First-principles data

Calculations on a statistically disordered mixed crystal of TiVGaC (P63/mmc, no. 194) with r2SCAN meta-GGA yield an average first-neighbour Ti–C interatomic distance of 2.09 angstrom and an average first-neighbour V–C interatomic distance of 2.03 angstrom. With r²SCAN+rVV10 with HSE06 band edges, we obtain for a Te vacancy defect (VTe) in hexagonal GeSb2Te4 (R-3m, no. 166) (growth environment most conducive to this defect, lattice site 6c (0, 0, 0.13)) (remark: further charges may be stable) a defect formation energy ΔHD,q (q = +2, EF = EV) of 1.38 eV, a defect formation energy ΔHD,q (q = +1, EF = EV) of 1.55 eV and a defect formation energy ΔHD,q (q = 0, EF = EV) of 1.57 eV.